At the r2SCAN level, CaNi₄B (101̄1) (space group P6/mmm, #191) (terminated by a half layer of Ca, with Ni beneath) shows a work function Φ of 3.6 eV.

According to r2SCAN, the (001) surface of CaZn2In (space group Pmma) (ending in In over Ca) has a work function Φ of 3.7 eV.

According to r2SCAN, Sc₆Sn₂C (100) (space group Fm3̄m, #225) (Sc₄C-terminated, with Sc₂Sn₂ beneath) has a work function Φ of 3.5 eV.

At the r2SCAN level, Mn₅GeB₂ (101) (space group I4/mcm, #140) (Mn-terminated, with Mn and B beneath) shows a work function Φ of 4.1 eV.

According to r2SCAN, HfRh₄Zn₃ (100) (space group P4/mmm, #123) (HfRh₂Zn-terminated, with Rh₂Zn₂ beneath) has a work function Φ of 4.5 eV.

According to r2SCAN, the (001) surface of Rh2CoSn (space group I4/mmm) (ending in 2 Rh over CoSn) has a work function Φ of 4.4 eV.

At the r²SCAN+rVV10 level, La₅Sb₃Br (0001) (space group P6₃/mcm, #193) (terminated by Br (out of La₂Br), with La₃Sb₃ beneath) shows a work function Φ of 3.4 eV.

According to r2SCAN, Gd₅In₃O (001) (space group I4/mcm, #140) (terminated by a half layer of Gd, with GdIn₂ beneath) has a work function Φ of 2.5 eV.

At the r2SCAN level, Li₂Tm₃Ge₃ (001) (space group Cmcm, #63) (Ge-terminated, with Li beneath) shows a work function Φ of 4.7 eV.

According to r2SCAN, Sr₂Pd (101) (space group Pnma, #62) (Sr-terminated, with SrPd beneath) has a work function Φ of 2.5 eV.

At the r2SCAN level, the (01-12) surface of KCu4As2 (space group R-3m) (ending in Cu over Cu and As) shows a work function Φ of 4.7 eV.

At the r2SCAN level, cubic Laves phase CaPt₂ (100) (terminated by a half layer of Pt, with Ca beneath) shows a work function Φ of 3.7 eV.